DFT results

Calculations on the gas-phase ion-pair formation e⁻ + WClBr3 → WBr3⁺ + Cl⁻ + e⁻ with CCSD(T)//ωB97X-D3(BJ) (remark: not checked against measurements; a ground state's spin is unsure) yield a thermochemical threshold at 0 K of 8.26 eV. Calculations on Li [Im-3m] with RPBE (remark: not checked against measurements) yield a resistivity–mean free path product, constant-λ approximation of 9.67 ×10⁻¹⁶ Ω m².